Simulation summary

When TiWZn₄ (F4̄3m) is calculated with DFT (r2SCAN), the near-Fermi-level density of states (DOS, window half-width ≈ 0.2 eV) is 0.429 states/eV per atom. We ran DFT (PBEsol) on ZrMn₂ (I4/mmm) (on the lattice of VMn2) and found that its near-Fermi-level density of states (DOS, window half-width ≈ 0.2 eV) is 1.131 states/eV per atom and its mean carrier speed at the Fermi energy is 2.900 10⁵ m/s.